In the lab, AlP (zincblende, F-43m) shows a Knoop hardness of 500 kgf/mm², or 4.9 GPa (300 K). We ran PBEsol on wurtzite AlP [P63mc, No. 186] and found that its c33 is 171.7 GPa, its c44 is 35.79 GPa, its VRH Poisson's ratio is 0.284, its estimated Vickers hardness (empirical correlation) is 6.633 GPa, its longitudinal sound speed in the polycrystalline material is 7.866 km/s and its speed of sound (shear waves, polycrystal) is 4.323 km/s.